Calculations on a rock-salt MgO supercell with 4 of its 16 Mg atoms replaced by Be (relaxed to zero stress, lowest-energy configuration sampled) with DFT-PBEsol (remark: not checked against measurements) yield a formation energy from 0.75 MgO (rock salt) + 0.25 BeO (wurtzite) of 242.5 meV per formula unit.